Calculated properties

[HSE06] hexagonal ordered HfRuSi₀.₅Ge₀.₅ (space group P-6m2), 2 + 2 superlattice: heat of formation = -0.75 eV/atom
[r²SCAN+SOC] FrZnAs (space group P-6m2): heat of formation = -0.52 eV/atom
[LDA] tetragonal Ni3 Ta2 (space group P4/nmm) (remark: doubtful: it includes the strain energy of another functional's geometry): heat of formation = -0.31 eV/atom
[RPA@r²SCAN] tetragonal Cd1 Cr1 Hf2 (space group P4/mmm): heat of formation = 0.02 eV/atom
[r²SCAN] tetragonal Au2 Cu1 Pd1 Pt2 Ti2 (space group P-4m2), 1 + 1 superlattice: heat of formation = -0.59 eV/atom
[r²SCAN] Cr4CoNiB4 (space group Pmmm), 1 + 1 superlattice: heat of formation = -0.25 eV/atom
[RPA@r²SCAN] rhombohedral Cd1 Si1 Ti2 (space group R-3m): heat of formation = -0.05 eV/atom
[MACE-MPA-0 (machine-learned potential)] tetragonal Co1 Ir3 (space group I4/mmm): heat of formation = 0.01 eV/atom
[rev-vdW-DF2] rock-salt hafnium(III) nitride: heat of formation = -2.07 eV/atom [observed: formation enthalpy = -88.2 kcal/mol (B1, 298 K)]
[RPA@r²SCAN] hexagonal ordered HfNbCSe₀.₅S₀.₅ (space group P-6m2), 1 + 1 superlattice: heat of formation = -1.14 eV/atom
[RPA@r²SCAN] full-Heusler Fe₂TiSi: heat of formation = -0.58 eV/atom
[r²SCAN] tetragonal ordered Co₂Zr₀.₅Ti₀.₅Si₂ (space group P4/mmm), 1 + 1 superlattice: heat of formation = -0.66 eV/atom
[WC] δ′-niobium(III) nitride (space group P6₃/mmc) (remark: doubtful: it includes the strain energy of another functional's geometry): heat of formation = -1.33 eV/atom [observed: NbN (phase not stated): formation enthalpy = -59 kcal/mol (298 K)]
[optB86b-vdW] Pt2Mo-type MoNi₂: heat of formation = -0.10 eV/atom
[rSCAN] tetragonal Ag1 Li4 (space group I4/m) (remark: doubtful: it includes the strain energy of another functional's geometry): heat of formation = -0.10 eV/atom
[PBEsol] tetragonal Mg1 S2 Se2 Sr3 (space group P4mm), 2 + 2 superlattice: heat of formation = -1.84 eV/atom